Simulation summary

Calculations on Ruddlesden-Popper-type Ba4Hf3O10 ((001) film, 0% epitaxial strain, I4/mmm phase, ideal RP cell axes, a ≤ b) with DFT-PBEsol (remark: the same calculation in PBEsol on the r2SCAN+rVV10 structure missed its lab check; its symmetry isn't settled) yield an ε∞,aa of 4.58, an ε∞ (E ∥ b) of 4.58 and a c-axis electronic dielectric constant of 4.62.

Calculations on a NaCl-type MgO–ZnO superlattice with (001) orientation (2/2 cation monolayers per period, no external stress, P4/nmm phase, a ≤ b in pseudocubic notation) with DFT-PBEsol (remark: the same calculation in PBEsol on the r2SCAN+rVV10 structure missed its lab check) yield an ε∞,aa of 4.23, an ε∞ (E ∥ b) of 4.23 and a c-axis electronic dielectric constant of 4.04.

With DFT (LDA), we obtain for anatase-phase TiO2 in which 1 Be and 2 Sb replace Ti atoms in a cell of 16 formula units (most stable arrangement identified, P1 cell fully relaxed at 0 GPa, ideal anatase axis convention with a ≤ b) (remark: the same calculation in PBEsol on the r2SCAN+rVV10 structure missed its lab check) an ε∞,aa of 6.05, an ε∞ (E ∥ b) of 6.00 and a c-axis electronic dielectric constant of 5.72.

With DFT (LDA), we obtain for KTaO3 with the perovskite structure ((111) thin film under +2% biaxial strain, SG Cm, pseudocubic a ≤ b ≤ c) (remark: the same calculation in PBEsol on the r2SCAN+rVV10 structure missed its lab check) an ε∞,aa of 5.54, an ε∞ (E ∥ b) of 5.54 and a c-axis electronic dielectric constant of 5.56.

With PBEsol on r2SCAN+rVV10 geometries, we obtain for TiO2 in the rutile structure with Ti partially replaced by Ga and W (2 and 1, respectively, in 16 formula units) (lowest-energy ordering among those sampled, stress-free, SG Fmm2, parent rutile axes labelled so that a ≤ b) (remark: this method missed its lab check) an ε∞,aa of 6.84, an ε∞ (E ∥ b) of 6.84 and a c-axis electronic dielectric constant of 8.09.

With PBEsol on r2SCAN+rVV10 geometries, we obtain for perovskite-type BaTiO3 in which sodium replaces 4 of the barium atoms and tantalum replaces 4 of the titanium atoms in 8 formula units (single SQS, fully relaxed, space group Cc, pseudocubic a ≤ b ≤ c) (remark: this method missed its lab check) an ε∞,aa of 5.59, an ε∞ (E ∥ b) of 5.48 and a c-axis electronic dielectric constant of 5.48.

With PBEsol on r2SCAN+rVV10 geometries, we obtain for potassium-substituted perovskite BaTiO3 with 1 O vacancy, 2 K for Ba per 8 formula units (most stable configuration found, fully relaxed, monoclinic Cm, pseudocubic a ≤ b ≤ c) (remark: this method missed its lab check) an ε∞,aa of 5.83, an ε∞ (E ∥ b) of 5.83 and a c-axis electronic dielectric constant of 5.32.

Calculations on a perovskite (SrZrO3)_8 cell with 1 O missing and Mg occupying 1 of the Zr positions (most favorable arrangement found, cell and ions relaxed, space group P1, referred to pseudo-cubic axes a ≤ b ≤ c) with DFT-PBEsol (remark: the same calculation in PBEsol on the r2SCAN+rVV10 structure missed its lab check) yield an ε∞,aa of 4.47, an ε∞ (E ∥ b) of 4.49 and a c-axis electronic dielectric constant of 4.48.

Calculations on perovskite SrHfO3 with 1 Mg_Hf and 1 W_Hf substitutions in 8 formula units (lowest-energy config. found, stress = 0, SG P-1, pseudocubic a ≤ b ≤ c) with DFT-PBEsol (remark: the same calculation in PBEsol on the r2SCAN+rVV10 structure missed its lab check) yield an ε∞,aa of 4.53, an ε∞ (E ∥ b) of 4.55 and a c-axis electronic dielectric constant of 4.51.

With PBEsol on r2SCAN+rVV10 geometries, we obtain for a rutile cell of 16 TiO2 formula units with substitution of 1 Y for Ti and 1 Cl for O (space group Cm, lowest-energy configuration sampled, fully relaxed at zero pressure, a ≤ b in the parent rutile frame) (remark: this method missed its lab check; the rutile cell can't hold a distortion that may lower it) an ε∞,aa of 6.48, an ε∞ (E ∥ b) of 6.48 and a c-axis electronic dielectric constant of 7.79.

With DFT-PBEsol, we obtain for perovskite SrTiO3 with 4 Ba for Sr in 8 formula units (one quasi-random cell, (110) film clamped to the lattice of SrRuO3, space group Cc, pseudocubic axes a ≤ b) (remark: the same calculation in PBEsol on the r2SCAN+rVV10 structure missed its lab check; functionals give different space groups; for one orientation of the dopants) an ε∞,aa of 6.08, an ε∞ (E ∥ b) of 6.08 and a c-axis electronic dielectric constant of 6.36.

Calculations on TiO2 in the rutile structure with Ti partially replaced by Sc and Mo (2 and 1, respectively, in 16 formula units) (lowest-energy ordering among those sampled, stress-free, SG Fmm2, parent rutile axes labelled so that a ≤ b) with PBEsol on r2SCAN+rVV10 geometries (remark: this method missed its lab check; the rutile cell can't hold a distortion that may lower it; functionals give different space groups) yield an ε∞,aa of 6.96, an ε∞ (E ∥ b) of 6.96 and a c-axis electronic dielectric constant of 8.15.

With DFT-PBEsol, we obtain for a NaCl-type SrO–BaO superlattice with (111) orientation (2/2 cation-plane sequence, zero-stress R-3m structure, pseudocubic axis convention a ≤ b ≤ c) (remark: the same calculation in PBEsol on the r2SCAN+rVV10 structure missed its lab check) an ε∞,aa of 4.12, an ε∞ (E ∥ b) of 4.12 and a c-axis electronic dielectric constant of 4.12.

Calculations on perovskite BaTiO3 with 1 Ga for Ti and 1 interstitial H in 8 formula units (lowest arrangement found, stress-free, space group P1, pseudocubic axes a ≤ b ≤ c) with PBEsol on r2SCAN+rVV10 geometries (remark: this method missed its lab check) yield an ε∞,aa of 5.92, an ε∞ (E ∥ b) of 5.66 and a c-axis electronic dielectric constant of 5.52.

Calculations on anatase-phase TiO2 in which 2 La and 1 W replace Ti atoms in a cell of 16 formula units (most stable arrangement identified, P1 cell fully relaxed at 0 GPa, ideal anatase axis convention with a ≤ b) with DFT (LDA) (remark: the same calculation in PBEsol on the r2SCAN+rVV10 structure missed its lab check) yield an ε∞,aa of 6.31, an ε∞ (E ∥ b) of 6.16 and a c-axis electronic dielectric constant of 5.66.